{"formula": "CsCl-type LuZn", "xc": "DFT-PBEsol", "elastic constant C44 [GPa]": 58.89, "Poisson's ratio (Hill average)": 0.265, "longitudinal speed of sound in a polycrystal [km/s]": 3.650, "transverse speed of sound in a polycrystal [km/s]": 2.063, "elastic Debye temperature [K]": 250.6}
{"formula": "PbGe8Si3", "sg": "No. 156", "case": "P = 4 GPa", "xc": "MS2", "calculated band gap [eV]": 0.00}
{"formula": "Zr2AuGa", "sg": "No. 65", "xc": "DFT-PBEsol", "volume [Å³ per atom]": 18.6}
{"formula": "HfMo2O8", "sg": "No. 164", "xc": "rVV10", "remark": "doubtful: it relaxed to a cell whose proportions differ from the given one's by over 8%", "volume [Å³ per atom]": 16.0}
{"formula": "Pt7Au", "sg": "No. 225", "xc": "N12", "remark": "without LO-TO splitting", "highest zone-center phonon frequency [cm⁻¹]": 193}
{"formula": "CaSnTe2", "sg": "No. 123", "xc": "DFT-PBEsol", "remark": "without LO-TO splitting", "highest zone-center phonon frequency [cm⁻¹]": 172}
{"formula": "InB3P4", "sg": "No. 115", "xc": "GFN1-xTB (tight binding)", "density of states within about 0.2 eV of the Fermi level [states/eV per atom]": 0.057}
{"formula": "Ge2In2Te5", "sg": "No. 164", "xc": "DFT (LDA)", "formation energy [eV per atom]": -0.19}
{"formula": "Ta2Mn", "sg": "No. 140", "xc": "DFT-PBEsol", "bulk modulus [GPa]": 222}
{"formula": "PtSi4C4Sn", "sg": "No. 156", "case": "+1% (11-20) biaxial strain", "xc": "DFT-PBEsol", "volume [Å³ per atom]": 12.8}
{"formula": "As2O3", "sg": "No. 159", "xc": "DFT (r2SCAN)", "lowest optical phonon at the zone centre (negative if imaginary) [cm⁻¹]": 51.06, "mean electronic relative permittivity": 4.022, "long-wavelength refractive index (mean over directions)": 2.006, "birefringence (extraordinary less ordinary index)": 0.277, "experiment": "As2O3 (claudetite, P21/c): size of the birefringence = 0.14 (greatest minus least index); As2O3 (isotropic, octahedral form, Fd-3m): refractive index = 1.755 (at 589 nm, made by sublimation)"}
{"formula": "Zr2NbIr", "sg": "No. 40", "case": "using the Ta2NbIr cell parameters", "xc": "AM05", "calculated band gap [eV]": 0.00}
{"formula": "LuSb2O4Cl", "sg": "No. 123", "case": "+0.8% (100) biaxial strain", "xc": "LC-ωPBE", "calculated smallest direct gap [eV]": 7.025}
{"formula": "Nb2FeMn", "sg": "No. 225", "xc": "hybrid DFT (HSE06)", "remark": "doubtful", "shear modulus (Hill average) [GPa]": 55.82, "Young's modulus (Hill average) [GPa]": 145.2, "elastic constant C11 [GPa]": 193.1, "elastic constant C12 [GPa]": 85.35, "elastic constant C44 [GPa]": 57.16, "Poisson's ratio (Hill average)": 0.300}
{"formula": "BaMoPO6", "sg": "No. 149", "xc": "hybrid DFT (HSE06)", "remark": "not the ground state", "mean electron effective mass [electron masses]": 1.07}
{"formula": "TiMoPd", "sg": "No. 129", "xc": "optB88-vdW", "remark": "doubtful: it includes the strain energy of another functional's geometry", "formation energy [eV per atom]": -0.43}